Computed values

According to HSE06 ΔSCF on r²SCAN+rVV10 geometries, a C atom (in CO; bonded to O, and to C and Si of the surface) of reacted CO (turned into C2H3O (with CH3 from the slab, on Si)) on amorphous SiO2 bearing 2.1 trimethylsiloxy (OSiMe3) groups and 2.1 OH per nm² (surface coverage 0.69 nm⁻²) (remark: its lab check passed, but had no case like this; one small patch, and a learned potential made the glass; the surface is metastable, as it has a lower form; other products may be lower; less sure, as electrons probably drifted into a level that the hole pulls down) has a core-level C 1s binding energy (from the vacuum level of the adsorbate-free surface, calibrated to one measured line) of 291.76 eV.

According to PBEsol ΔSCF on r²SCAN+rVV10 geometries, a C atom (in C4H12GaN2; bonded to 3 H and N; one of 4 alike) of the adsorbed product of the step O-H* + Ga(NMe2)3 → O-Ga(NMe2)2* + HNMe2 on hydroxylated m-HfO2(-111) slab with 2.3 singly coordinated and 2.3 bridge-bonded OH groups per nm² of surface (surface coverage 0.76 nm⁻²) (remark: its lab check passed, but had no case like this; the product may have lower forms) has a core-level C 1s binding energy (from the vacuum level of the adsorbate-free surface, calibrated to one measured line) of 290.44 eV.

At the HSE06 ΔSCF on r²SCAN+rVV10 geometries level, a C atom (bonded to 3 C and Pt) of intact adsorbed Pt(MeCp)Me3 on amorphous Al2O3 surface with F at an areal density of 7.2 atoms/nm² (surface coverage 0.90 nm⁻²) (remark: its lab check passed, but had no case like this; one small patch, and a learned potential made the glass; the surface is metastable, as it has a lower form) shows a core-level C 1s binding energy (from the vacuum level of the adsorbate-free surface, calibrated to one measured line) of 291.45 eV.

At the r²SCAN ΔSCF on r²SCAN+rVV10 geometries level, a C atom (in C9H17N2Zr; bonded to 3 H and N; one of 4 alike) of the adsorbed product of the step O-H* + ZrCp(NMe2)3 → O-Zr(C5H5)(NMe2)2* + HNMe2 on amorphous Ta2O5 with 4.7 OH per nm² (coverage 0.79 per nm²) (remark: its lab check passed, but had no case like this; one small patch, and a learned potential made the glass; the surface is metastable, as it has a lower form; the product may have lower forms) shows a core-level C 1s binding energy (from the vacuum level of the adsorbate-free surface, calibrated to one measured line) of 290.61 eV.

At the r²SCAN ΔSCF on r²SCAN+rVV10 geometries level, a C atom (bonded to 3 H, and to Si of the surface) of intact adsorbed GaMe3 on bare β-Si3N4(10-10) (coverage 0.76 per nm²) (remark: its lab check passed, but had no case like this; partly dissociated, with a bond stretched by over 18%; at best metastable, as a reacted form is lower; less sure, as electrons probably drifted into a level that the hole pulls down) shows a core-level C 1s binding energy (from the vacuum level of the adsorbate-free surface, calibrated to one measured line) of 291.57 eV.

At the PBEsol ΔSCF on r²SCAN+rVV10 geometries level, a C atom (in C4H13N2Si; bonded to 3 H and N; 4.1 Å above the adsorbate-free surface's top heavy atom; one of 3 alike) of the adsorbed product of the step O-H* + SiH(NMe2)3 → O-SiH(NMe2)2* + HNMe2 on hydroxylated anatase TiO2(001) at a terminal OH coverage of 4.7 nm⁻² (surface coverage 0.78 nm⁻²) (remark: its lab check passed, but had no case like this; the real surface's full reconstruction is left out; the product may have lower forms) shows a core-level C 1s binding energy (from the vacuum level of the adsorbate-free surface, calibrated to one measured line) of 291.40 eV.

At the RPBE ΔSCF on r²SCAN+rVV10 geometries level, a C atom (in CH3; bonded to 3 H, and to 3 Cu of the surface; one of 2 alike) of the adsorbed product of the step AlMe* → Al* + Me* (earlier: AlMe3 monomer dissociates at its bond to Me, then the fragment gives Me to the face) on Cu(111) (clean surface) (surface coverage 1.14 nm⁻²) (remark: its lab check passed, but had no case like this; the product may have lower forms) shows a core-level C 1s binding energy (from the Fermi level, calibrated to one measured line) of 283.73 eV.

At the HSE06 ΔSCF on r²SCAN+rVV10 geometries level, a C atom (in C2H6N; bonded to 3 H and N; C-N 1.45 Å) of reacted ZrCp(NMe2)3 (split into C9H17N2Zr (on Al and N) and C2H6N (on Al)) on bare AlN(10-10) (coverage 0.59 per nm²) (remark: its lab check passed, but had no case like this; other products may be lower) shows a core-level C 1s binding energy (from the vacuum level of the adsorbate-free surface, calibrated to one measured line) of 289.97 eV.

According to r²SCAN ΔSCF on r²SCAN+rVV10 geometries, a C atom (bonded to 3 H and C; one of 2 alike) of intact adsorbed HNEt2 on Ru(0001) (clean surface) (surface coverage 0.99 nm⁻²) (remark: its lab check passed, but had no case like this) has a core-level C 1s binding energy (from the Fermi level, calibrated to one measured line) of 284.72 eV.

At the PBEsol ΔSCF on r²SCAN+rVV10 geometries level, a C atom (in C2H6Ga; bonded to 3 H and Ga; one of 2 alike) of reacted GaMe3 (split into C2H6Ga (on F and O) and CH3 (on Zn)) on fluorinated ZnO(10-10) (wurtzite) with F at 11.9 per nm² (surface coverage 0.75 nm⁻²) (remark: its lab check passed, but had no case like this; the surface is metastable, as it has a lower form; other products may be lower) shows a core-level C 1s binding energy (from the vacuum level of the adsorbate-free surface, calibrated to one measured line) of 289.77 eV.

At the PBEsol ΔSCF on r²SCAN+rVV10 geometries level, a C atom (bonded to 3 H and N; one of 8 alike) of intact adsorbed Zr(NMe2)4 on bare Al(111) (coverage 0.91 per nm²) (remark: its lab check passed, but had no case like this) shows a core-level C 1s binding energy (from the Fermi level, calibrated to one measured line) of 285.75 eV.

According to HSE06 ΔSCF on r²SCAN+rVV10 geometries, a C atom (in C13H17HfO; bonded to H, 2 C and Hf; one of 8 alike) of reacted Hf(MeCp)2Me(OMe) (split into C13H17ClHfO (with Cl from the slab, with no bond to the surface) and CH3 (on Si)) on Si(100)-(2×1), with one Cl on each dimer atom (coverage 0.42 per nm²) (remark: its lab check passed, but had no case like this; other products may be lower) has a core-level C 1s binding energy (from the vacuum level of the adsorbate-free surface, calibrated to one measured line) of 289.43 eV.